{"compound": "WMo2", "space_group": "P-1", "system": "-1.5% biaxial strain in the (010) plane", "method": "DFT (r2SCAN)", "calculated band gap [eV]": 0.00}
{"compound": "Rb₄AuI₂Cl", "space_group": "#10", "method": "MACE-MPA-0+D3(BJ) (machine-learned potential)", "volume [Å³ per atom]": 42.3}
{"compound": "ZnTl₂Se₄ (zinc thallium selenide)", "space_group": "#111", "method": "hybrid DFT (HSE06)", "volume [Å³ per atom]": 28.6}
{"compound": "ordered In₀.₂Ga₀.₈As", "space_group": "#119", "method": "PET-OMat-S (machine-learned potential)", "remark": "without LO-TO splitting", "highest zone-center phonon [cm⁻¹]": 258}
{"compound": "FeSb2", "space_group": "Pnnm", "method": "revTPSS", "density of states within about 0.2 eV of the Fermi level [states/eV per atom]": 0.248}
{"compound": "Ca4TeSeF4", "space_group": "Cmmm", "system": "+1% biaxial strain in the (001) plane", "method": "PET-OMAD-S (machine-learned potential)", "volume [Å³ per atom]": 18.2}
{"compound": "low cristobalite (SiO₂)", "system": "(001) plane strained biaxially by +1%, remaining dimensions unchanged", "lab value": "unstrained SiO2 (amorphous, fused silica): band gap 9.0 eV (298 K)", "method": "hybrid DFT (HSE06)", "calculated band gap [eV]": 7.35}
{"compound": "Li₃NbS₃Te", "space_group": "#160", "method": "hybrid DFT (HSE06)", "calculated smallest direct gap [eV]": 3.367}
{"compound": "Hf₃ZrC₂N₂", "space_group": "#187", "method": "DFT (r2SCAN)", "density of states within about 0.2 eV of the Fermi level [states/eV per atom]": 0.233}
{"compound": "Ti₄AlC₂S", "space_group": "#187", "method": "hybrid DFT (HSE06)", "density of states within about 0.2 eV of the Fermi level [states/eV per atom]": 0.183, "shear modulus (Hill average) [GPa]": 142.2, "Young's modulus (Hill average) [GPa]": 333.4, "elastic constant C11 [GPa]": 365.0, "elastic constant C12 [GPa]": 75.75, "elastic constant C13 [GPa]": 78.33}
{"compound": "Ti3IrRhIn3", "space_group": "P-6", "method": "hybrid DFT (HSE06)", "calculated band gap [eV]": 0.00}
{"compound": "Ga₃AlSbAs₃", "space_group": "#156", "method": "DFT-PBEsol", "remark": "without LO-TO splitting", "highest zone-center phonon [cm⁻¹]": 352}
{"compound": "BSi2As", "space_group": "I-42d", "method": "HSEsol+SOC", "calculated smallest direct gap [eV]": 0.525}
{"compound": "In3Al2As3Sb2", "space_group": "R3m", "system": "+3% biaxial strain in the (10-10) plane", "method": "HSE12s+SOC", "volume [Å³ per atom]": 29.8}
{"compound": "Au-Ag-Sn compound AuAgSn₄", "space_group": "#10", "method": "DFT (r2SCAN)", "volume [Å³ per atom]": 25.4}
{"compound": "W-Ru-Ga compound WRu₂Ga", "space_group": "#123", "method": "DFT-PBEsol", "volume [Å³ per atom]": 13.9}
{"compound": "BaRu₂O₆ (barium ruthenium oxide)", "space_group": "#162", "method": "DFT (r2SCAN)", "volume [Å³ per atom]": 14.8}
{"compound": "Ta-Ag-Co compound TaAgCo₄", "space_group": "#216", "method": "PET-OMat-S (machine-learned potential)", "remark": "without LO-TO splitting", "highest zone-center phonon [cm⁻¹]": 346}
{"compound": "Ga₄Al₂P₃As₃", "space_group": "#115", "method": "rVV10", "remark": "doubtful", "electron effective mass [electron masses]": 0.11}
{"compound": "ordered Pt₃Si₁.₅Ge₀.₅", "space_group": "#12", "method": "DFT-PBEsol", "volume [Å³ per atom]": 15.2}
{"compound": "In-Mg-Bi compound InMgBi", "space_group": "#216", "system": "at 3 gigapascals", "method": "DFT (r2SCAN)", "remark": "without LO-TO splitting", "highest zone-center phonon [cm⁻¹]": 155}
{"compound": "Lu₂Hf₂O₇ (lutetium hafnium oxide)", "space_group": "#12", "method": "MACE-MPA-0 (machine-learned potential)", "remark": "without LO-TO splitting", "highest zone-center phonon [cm⁻¹]": 831}
{"compound": "LiHg₂BSe₄", "space_group": "#82", "system": "(001) plane strained biaxially by +3%", "method": "DFT-PBEsol", "volume [Å³ per atom]": 23.0}
{"compound": "Co₃Ge (cobalt germanide)", "space_group": "#221", "method": "WC", "magnetic moment [μB per atom]": 0.76}